First-principles data

1. C$_{2}$H$_{2}$* → 2 CH* on Al/Co-terminated CoAl(110): optB88-vdW//rev-vdW-DF2 (remark: not checked against measurements) Δ$_{r}$E for separately adsorbed species 0.34 eV
2. amorphous In-Ga-Zn-O (In:Ga:Zn = 1:3:2), metal with a share of the trapped electrons at an O vacancy (charge 0): HSE06 ΔSCF on r²SCAN geometries (remark: not checked against measurements; a learned potential made the glass) In 3d BE shift vs. the defect-free film's In mean (highest of 7 sites occupied by In) 0.05 eV, dispersion (1 s.d.) of indium 3d core-level shifts among the 7 such sites occupied by indium 0.27 eV, Zn 2p core-level shift (CLS) averaged over 4 Zn sites and referenced to the mean Zn binding energy in the defect-free film -0.10 eV, minimum Zn 2p core-level shift (CLS) across 4 Zn sites, referenced to the mean Zn binding energy in the defect-free film -0.17 eV, Zn 2p BE shift vs. the defect-free film's Zn mean (highest of 4 sites occupied by Zn) 0.03 eV, dispersion (1 s.d.) of zinc 2p core-level shifts among the 4 such sites occupied by zinc 0.09 eV
3. sinoite (Si$_{2}$N$_{2}$O), Cl interstitial (Cl$_{\mathrm{i}}$), lowest-energy state along the hop path: DFT-r2SCAN (remark: not checked against measurements) relaxation volume of the defect with charge -1, electron chemical potential at the VBM 17.6 Å³, defect relaxation volume in charge state -1 at E$_{F}$ = E$_{CBM}$ 6.9 Å³
4. HfO$_{2}$ in the polar orthorhombic Pca2_1 structure with Zr replacing 25% of the cations, the dopants filling adjacent (001) cation planes of the polar phase in turn, Hf$_{24}$Zr$_{8}$O$_{64}$ cell at zero stress, coherent polarization reversal in which polar layers become spacers and vice versa: r²SCAN+rVV10 (remark: another path to the same state is lower) volume per cation at the transition state 35.47 Å³, computed band-gap energy (at the transition state) 5.2 eV
5. bare Ru(0001), inhibitor layer of butanethiol (bound by BuSH → C4H9S* + ½ H2), 1.57 nm² cell: r²SCAN+rVV10 (remark: this method missed its lab check on layers' densities and losses) full-layer coverage, until sites run out or further molecules gain over 2.0 eV less than the first 5.7 molecules per nm²
6. gas-phase reaction CH3CCN(CH3)CH3 → CH3CCNCH3 + CH3: a collision-limit estimate on ωB97M(2)//PBE0-D3(BJ) with Lindemann falloff (remark: not checked against measurements) log10(k$_{max}$ / s⁻¹) at 300 °C in 100 Pa N$_{2}$, with k$_{max}$ an upper bound on the rate constant -6.7
7. reaction Cu(dmap)* → Cu(CH3N(CH3)CH2CH(CH2)O)* + H* on Al-terminated θ-CuAl2(001), dmap: 1-dimethylamino-2-propoxide: rev-vdW-DF2 (remark: this method missed its lab check) barrier height from the adsorbed reactant to the transition state 1.61 eV
8. Cu$_{2}$O(100) with a bridging OH density of 5.6 nm⁻², as a model of the native oxide on Cu, reaction Ru(chd)(CO)3 → C9H7O3Ru* + H* (by C-H scission; Ru(chd)(CO)3 = tricarbonyl(1,3-cyclohexadiene)ruthenium), 10 Pa gas pressure, 1.43 nm² cell: transition-state theory on rev-vdW-DF2//r²SCAN+rVV10 (remark: this method missed its lab check on sticking probabilities; a by-product's leaving isn't counted; a lower path may exist; the product can fall back, so it assumes a further step that takes 1 s; with estimated vibrations) lg(r$_{net}$ / s⁻¹) per site, competing pathways excluded, T = 150 °C -17.4, lg(r$_{net}$ / s⁻¹) per site, competing pathways excluded, T = 250 °C -14.5, lg(r$_{net}$ / s⁻¹) per site, competing pathways excluded, T = 350 °C -13.8, lg(r$_{net}$ / s⁻¹) per site, competing pathways excluded, T = 450 °C -13.9
9. RhSi (Pnma), N interstitial (N$_{\mathrm{i}}$), N incorporated from NH$_{3}$ with loss of H$_{2}$, at its preferred site coordinated to 3 Si and 1 Rh: r²SCAN+rVV10 on rescaled r²SCAN geometries (remark: not checked against measurements) heat of solution without zero-point correction 2.99 eV, solution energy including r2SCAN zero-point energy 2.58 eV
10. formation of SiH$_{3}$(OH) and SiCl(OH)(OSiH$_{3}$)$_{2}$ from HCl and Si(OH)(OSiH$_{3}$)$_{3}$ in aqueous solution, solutes in molecular (undissociated) form, 1 M in pure water, implicit solvation only: LC-ωPBE-D3(BJ)/SMD//B3LYP-D4 (remark: checked against only a few measurements) free energy of reaction ΔG$_{r}$ (T = 25 °C) 17.9 kJ/mol
11. Mo$_{5}$Ge$_{3}$C (P6$_{3}$/mcm), r2SCAN-relaxed structure: r²SCAN + spin-orbit coupling average Fermi velocity 3.10 ×10⁵ m/s
12. bare Mo(110) versus hydroxylated monoclinic ZrO$_{2}$($\bar{1}$11), with 4.5 bridging OH per nm², initial uptake of MoO2Br2 with no inhibitor, precursor pressure of 10 Pa: transition-state theory on r²SCAN+rVV10 (no better than guessing on published processes) (remark: this method missed its lab check on sticking probabilities; first steps on ideal surfaces, not a film's selectivity; this approach missed its lab check on selectivity; uptake on Mo(110) may be too high; uptake on ZrO2 may be too high) log10 of the uptake rate ratio of Mo(110) to ZrO$_{2}$ at 250 °C 0.0, log10 of the uptake rate ratio of Mo(110) to ZrO$_{2}$ at 400 °C 0.0, log10 of the uptake rate ratio of Mo(110) to ZrO$_{2}$ at 550 °C 0.0
13. zinc-blende GaAs (F$\bar{4}$3m), Mo interstitial (Mo$_{\mathrm{i}}$): DFT-HSE06 (remark: a lower state may be missing; this method missed its lab check) highest stable defect charge state 2 e, lower limit of the stable charge states 0.00 e
14. an isolated pair of neutral Zn and Ga atoms, lowest electronic state found, the interaction energy over the bare nuclei's repulsion: scalar-relativistic r²SCAN (remark: not checked against measurements) screening function χ at an internuclear separation of 0.25 Å 0.179, screening function χ at an internuclear separation of 0.3 Å 0.140, screening function χ at an internuclear separation of 0.35 Å 0.110, screening function χ at an internuclear separation of 0.4 Å 0.0848, screening function χ at an internuclear separation of 0.45 Å 0.0668, screening function χ at an internuclear separation of 0.5 Å 0.0539
15. aqueous speciation reaction [Si(OH)$_{4}$] + C$_{6}$H$_{6}$O$_{2}$ = [Si(C$_{6}$H$_{5}$O$_{2}$)(OH)$_{3}$] + H$_{2}$O, ligand, in any protonation state: catecholate: LC-ωPBE-D3(BJ)/SMD//B3LYP-D4 with no outer waters (remark: not checked against measurements, and ωB97M-V/SMD's mean absolute error on binding constants is 8.1 log units) log10(K$_{eq}$) at T = 25 °C -3.1
16. amorphous SiO2 with 4.1 OH per nm², MoO2Cl2 adsorbed on a full inhibitor layer of (dimethylamino)trimethylsilane (bound by SiMe3(NMe2) + H* → SiC3H9* + C2H7N; 2.8 per nm²), less one molecule per cell,, 1.45 nm² cell: transition-state theory on r²SCAN+rVV10 (remark: not checked against measurements; one patch of a glass that a learned potential made; the slab has a lower form; with estimated vibrations) 250 °C rate constant for desorption as the intact molecule, as log10(k/s⁻¹) 12.3
17. glassy AlOF, reaction Al* + F* + CH3OH(g) → Al(OCH3)* + HF(g) at a top Al atom (originally bonded to 4 F and 2 O), on a reconstructed surface, cell area 1.39 nm²: ωB97M-V//r²SCAN+rVV10 (remark: not checked against measurements; one site of one small amorphous model) reaction energy for uptake of the ligand 0.03 eV
18. wurtzite GaN (P63mc), interstitial Pt, net spin 0 μB at charge +4 and 1 μB at charge +3: HISS (remark: one charge is never the lowest (negative U); the carrier changes its orbital on the way; from an extrapolated curve; such barriers missed their lab check, and real ones can be far lower) classical electron trapping barrier from configuration-coordinate potential energy curves, defect charge +4 before capture 1.78 eV
19. bare α-Al2O3(0001), etch step CH3Cl(g) → CH3 (on 1 O) + Cl (on 1 Al) (CH3Cl breaking its C-Cl bond), 1.37 nm² cell: rev-vdW-DF2//r²SCAN+rVV10 (remark: not checked against measurements) adsorption energy of the reactant in the initial state, negative when bound -0.84 eV, energy of the product relative to the separated reactants -1.67 eV
20. a-InGaZnO$_{4}$ (cooling rate 270 K/ps), defect-free, melt-quenched sample 7: r²SCAN ΔSCF (remark: such values missed their lab check; a learned potential made the glass) Δ[E$_{B}$(O 1s) − E$_{B}$(In 3d)] (mean binding energies, relative to crystalline In$_{2}$O$_{3}$) 0.06 eV, change in the mean core-level separation E$_{b}$(O 1s) − E$_{b}$(Ga 2p) compared with the β-Ga$_{2}$O$_{3}$ crystal -0.23 eV, Δ[E$_{B}$(O 1s) − E$_{B}$(Zn 2p)] (mean binding energies, relative to crystalline ZnO) -0.35 eV
21. gaseous thd, name: the neutral radical of the 2,2,6,6-tetramethyl-3,5-heptanedionato ligand: B2GP-PLYP-D3(BJ)//ωB97X-D3(BJ) (remark: not checked against measurements) IP_vert 9.40 eV, adiabatic ionization potential with rearrangement of the cation 5.95 eV, VEA 2.38 eV, anion vertical electron detachment energy (VEDE) 3.25 eV
22. bare Ir(111) surface, surface Ir atom (bonded to 12 Ir; 2.2 Å below the surface's top heavy atom; one of 16 alike): r²SCAN ΔSCF on r²SCAN+rVV10 geometries iridium 4f7/2 electron binding energy below the Fermi level after calibration against a single experimental peak 60.96 eV, ΔBE(Ir 4f7/2) vs. the substrate peak 0.15 eV, initial-state contribution to the substrate-referenced iridium 4f7/2 binding-energy shift 0.16 eV, Ir 4f7/2 final-state shift vs. the substrate line -0.01 eV
23. Hf$_{0.5}$Zr$_{0.5}$O$_{2}$ (Pca2₁) doped with Ce at 12.5% of the cation sublattice, ε$_{biax}$ = +2%, (111) film, one Hf$_{14}$Zr$_{14}$Ce$_{4}$O$_{64}$ SQS, monodomain, axes: 1 long, 3 along P (P = 0 in fluorite): r²SCAN+rVV10 (remark: not checked against measurements) substrate-clamped piezoelectric constant d$_{33}$,f in the out-of-plane direction -1.43 pm/V
24. B1 MgO, Os substituting for Mg (Os$_{\mathrm{Mg}}$), lowest formation energy configuration for each q: DD-r²SCAN (remark: not checked against measurements) relaxation volume of the defect with charge +1, electron chemical potential at the VBM 2.6 Å³, defect relaxation volume in charge state +1 at E$_{F}$ = E$_{CBM}$ 13.0 Å³
25. the Σ5 (310)[001] symmetric tilt grain boundary in fcc Rh: DFT-r2SCAN shortest Rh-Rh contact 2.45 Å
26. w-AlN, C interstitial (C$_{\mathrm{i}}$), defect charge -2, conc. 1E20 cm-3, w/o free-carrier scattering, directional avg.: r²SCAN + T-matrix and Boltzmann transport (remark: this method missed its lab check on dopants that give free carriers; the defect's scattering is probably a little low) κ$_{ph}$ at T = 200 K 206 W/mK, κ$_{ph}$ at T = 400 K 111 W/mK, κ$_{ph}$ at T = 600 K 80.0 W/mK
27. the reaction AlCl2F* → AlClF* + Cl* on Al/Ni-terminated NiAl(110): rev-vdW-DF2 (remark: this method puts whole depositions too far uphill) Δ$_{r}$E for separately adsorbed species 0.26 eV
28. hydroxylated m-HfO$_{2}$($\bar{1}$11) with 2.3 terminal and 2.3 bridging OH groups per nm², reaction O-H* + O-HfI3* → (O)2HfI2* + HI (later ligand exchange; following O-H* + HfI4 → O-HfI3* + HI; the grafted Hf is bonded to two O and one OH of the surface), periodic surface cell, 1.31 nm²: transition-state theory on HSE06-D3(BJ)//r²SCAN+rVV10 (remark: r2SCAN+rVV10 missed its lab check on barriers; the products lie above the transition state) lg(k/s⁻¹) at 100 °C -3.6, lg(k/s⁻¹) at 200 °C 0.0, lg(k/s⁻¹) at 300 °C 2.3, lg(k/s⁻¹) at 400 °C 4.0
29. polar orthorhombic (Pca21) ZrO2 with Y on 6.25% of the cation sites, compensating vacancies on 1.56% of the O sites and uncompensated vacancies on 1.56% of the O sites, stress-free, one quasi-random Zr30Y2O62 cell, uniform polarization reversal through the tetragonal structure: DFT-PBEsol (remark: not checked against measurements) polarization reversal barrier 36.8 meV per formula unit, energy of the switched state referenced to the as-built state, dopants staying on the same sites 19.9 meV per formula unit, spontaneous polarisation along c, taken as half the switched charge 49.1 μC/cm2
30. coherent epitaxial Ag film on Pt(111): r²SCAN+rVV10 (remark: this method missed its lab check on wetting; the slab's magnetism may be an artefact) energy cost per film atom of growing monolayer 1 from strain-free bulk metal (negative when wetting is favoured) -0.33 eV, layer-resolved formation energy per atom, ML 2, relative to unstrained bulk metal -0.03 eV, layer-resolved formation energy per atom, ML 3, relative to unstrained bulk metal 0.04 eV, change in surface energy on adding the first monolayer, relative to the bulk metal -0.79 J/m^2, binding energy per atom of the first monolayer relative to free atoms (positive = bound) 3.50 eV, overlayer-to-subsurface energy difference per atom, E$_{sub}$ − E$_{surf}$, for the first ML capped by one substrate layer 0.07 eV
31. SiHI_ads → SiH_ads + I_ads on silicon-terminated tetragonal WSi$_{2}$(112): harmonic transition-state theory on r²SCAN+rVV10//rev-vdW-DF2 (remark: the same calculation in rev-vdW-DF2 missed its lab check on barriers; no saddle was found on the path) base-10 logarithm of the forward reaction rate constant in s⁻¹ at 200 °C 11.3, base-10 logarithm of the forward reaction rate constant in s⁻¹ at 300 °C 11.7, base-10 logarithm of the forward reaction rate constant in s⁻¹ at 400 °C 12.0, log10 of the site-normalized backward rate constant in s⁻¹ at unit coverages, 300 °C 8.5
32. aqueous conversion of [Ru(C6H6O7)(H2O)4]⁺ (octahedral, doublet, ligand bound by 1 alcohol O and 1 carboxyl O, protonated at carboxyl O ×2) to [Ru(C6H6O7)(H2O)3]⁺ (octahedral, doublet, ligand bound by 1 alcohol OH and 2 carboxyl O, protonated at carboxyl O and coordinated alcohol O), balanced by liquid water; ligand, in any protonation state: citrate: LC-ωPBE-D3(BJ)/SMD//B3LYP-D4 with no outer waters (remark: not checked against measurements) ΔG°(25 °C) -12.5 kJ/mol